Simulation summary

Hf1 Pd10 V1 (C2/m) | r2SCAN | lattice constant a: 7.893 Å | β of the conventional cell: 108.8 ° | mean distance from the Hf site to its 12 nearest neighbours: 2.768 Å
Al6Si5 (R-3c), at 20 GPa | HSE06 | lattice constant a: 10.56 Å | lattice constant c: 10.99 Å | density: 2.837 g/cm³ | mean distance to the nearest neighbour: 2.321 Å | shortest distance from Si to its first shell of neighbours: 2.276 Å | longest distance from Si to its first shell of neighbours: 2.472 Å
Zn2HgS3 (P1) | HSE06 | lattice constant a: 3.864 Å | lattice constant b: 6.880 Å | lattice constant c: 9.681 Å | density: 5.972 g/cm³ | mean distance to the nearest neighbour: 2.366 Å
Hf1 O4 V1 (C2/m), (001)-plane biaxial strain: +2.4% | HSE06 | lattice constant a: 12.96 Å | lattice constant b: 3.946 Å | lattice constant c: 6.541 Å | density: 6.107 g/cm³ | mean distance to the nearest neighbour: 1.897 Å | shortest distance from V to its first shell of neighbours: 1.661 Å